Computed values

| crystal | case | functional | remark | result |
|---|---|---|---|---|
| InGaZnO4 with an amorphous structure | O atom (bonded to 1 Ga and 2 Zn; 3.17 Å from the defect) at an O vacancy holding one H (charge -1; as H on metal; the missing O was bonded to 1 In, 1 Ga and 1 Zn; nearest metals In at 1.6 Å, Ga at 1.7 Å, Zn at 2.5 Å, Zn at 2.7 Å and Ga at 3.7 Å) | r2SCAN meta-GGA | not checked against measurements; a learned potential made the glass; metals trap two of the electrons, and in HSE06 such forms are almost never as stable as charge +1; without the cell's charged background, about 0.2 eV higher per unit of positive charge; with the core hole its sign may differ | initial-state contribution to the O 1s binding energy shift from the average over O atoms in the defect-free film -0.35 eV; change in the atom's initial-state O 1s binding energy on introducing the defect 0.10 eV |
| clean Si(100)-p(2×2) surface with asymmetric dimers | surface Si atom (bonded to 3 Si, and to Si of the adsorbate; 0.2 Å below the adsorbate-free surface's top heavy atom) beside reacted SiMe3(OH) (split into C3H9Si (on Si) and OH (on Si)), coverage 0.85 per nm² | r2SCAN ΔSCF on r2SCAN+rVV10 geometries | its lab check passed, but had no case like this; other products may be lower | Si 2p3/2 binding energy (referenced to the vacuum level of the adsorbate-free surface, calibrated to one measured line) 104.13 eV; XPS chemical shift of Si 2p3/2 from the substrate component -0.11 eV; initial-state component of the Si 2p3/2 binding energy shift with respect to the substrate line -0.23 eV; screening component of the substrate-referenced silicon 2p3/2 binding-energy shift 0.12 eV |